- ordered Hf₀.₅Zr₄.₅Al (P4/mmm, #123): DFT-r2SCAN width of the photon-energy range with hyperbolic dispersion 0.00 eV, mean ε2 over 800–2500 nm (interband only, no Drude term) 57
- hafnium iridium silicide Hf₄IrSi (P4/mcc, #124): DFT-r2SCAN width of the photon-energy range with hyperbolic dispersion 0.00 eV, mean ε2 over 800–2500 nm (interband only, no Drude term) 43